Ga4AlAs5 [I-4m2], Te substituting for As (site 1 of 3), 1 in 15 by PBEsol+D3(BJ) (remark: doubtful: it includes the strain energy of another functional's geometry) => substitution energy E$_{sub}$ 1.1 eV
biphosphammite (H$_6$PNO$_4$), C$_{\mathrm{N}}$ center, 1-in-4 replacement by PBE0 (remark: doubtful: the run may have ended in a false, metastable or unconverged electronic or spin state) => calculated widest gap in the density of states around E$_F$ 6.307 eV, calculated HOMO-LUMO gap 0.000 eV; vs observed: undoped H6PNO4 (I-42d): optical gap = 6.8 eV (approximate one-photon absorption edge)